Calculated properties

GGA-PBEsol gives Li2TiF6 (P42/mnm) (+2.4% biaxial strain in the (100) plane, other dimensions held) a hole effective mass (harmonic mean over directions) of 3.941 m0, a strain energy of 2.773 meV/atom and an average in-plane stress (tensile positive) of 2.575 GPa.